Simulation summary

Task: estimate the HSE06 result for tin on the strontium site ($\mathrm{Sn_{Sr}}$) in perovskite strontium tin oxide in No. 62 (remark: further charges may be stable).
Answer: ε(2+/0) − E$_{v}$ 2.36 eV and E$_{c}$ − ε(2+/0) 1.18 eV

Task: estimate the HSE06 result for sulfur on the cadmium site ($\mathrm{S_{Cd}}$) in Mg$_{5}$CdS$_{6}$ in No. 12.
Answer: ε(2+/1+) − E$_{v}$ 0.45 eV, E$_{c}$ − ε(2+/1+) 2.62 eV, ε(1+/0) − E$_{v}$ 1.06 eV, E$_{c}$ − ε(1+/0) 2.00 eV, ε(0/2-) − E$_{v}$ 1.29 eV and E$_{c}$ − ε(0/2-) 1.77 eV